DFT results

Task: estimate the r2SCAN meta-GGA result for RhGa₃Hg₈Cu₄S₁₆ (space group I4̄).
Answer: formation energy -0.39 eV per atom

Task: estimate the r2SCAN+rVV10 result for AlHf₃ (space group P6₃/mmc).
Answer: formation energy -0.24 eV per atom

Q: What does DFT-LDA give for Zr3ZnO (space group Cmcm)?
A: The formation energy is -1.40 eV per atom.

Q: What does HSE06 hybrid DFT give for witherite (BaCO₃) (space group Pnma)?
A: The formation energy is -2.37 eV per atom.
In the lab, it shows a formation enthalpy of -2.5212 eV/atom (witherite, 298 K).

Q: What does r2SCAN+rVV10 give for CdKGeAs₂ (space group P1̄)?
A: The formation energy is -0.39 eV per atom.

Q: What does r2SCAN meta-GGA give for BaHo2FeS5 (space group I4/mcm)?
A: The formation energy is -1.97 eV per atom.

Q: What does r2SCAN meta-GGA give for TiAlSc₃Ge₃O₁₄ (space group R3̄m) (treated as non-magnetic)?
A: The formation energy is -2.83 eV per atom.

Task: estimate the r2SCAN meta-GGA result for ZnWO4 (space group C2/m).
Answer: formation energy -2.08 eV per atom
As measured, ZnWO4 (monoclinic, P2/c) has a formation enthalpy of -1273.8 kJ/mol (298 K).